compound; symmetry; functional; remark; highest-frequency Γ mode without LO–TO splitting [1/cm]
ordered spinel Fe5LiO8; -; r²SCAN+U; without LO-TO splitting; 713
tetragonal AcPaS4; P4/mmm, No. 123; r²SCAN+rVV10; without LO-TO splitting; 321
BS2; P21/c; r²SCAN+rVV10; without LO-TO splitting; 1009
orthorhombic Ge2IrY; Immm, No. 71; r2SCAN; without LO-TO splitting; 265
monoclinic Cl3FeRb; C2/c, No. 15; r²SCAN+U; without LO-TO splitting; 288
CrPSe4; C2/m; r²SCAN+rVV10; without LO-TO splitting; 456
NiPdGaF6; C2/c; r²SCAN+U; without LO-TO splitting; 538
monoclinic O4RhSb; P21/c, No. 14; r2SCAN; without LO-TO splitting; 768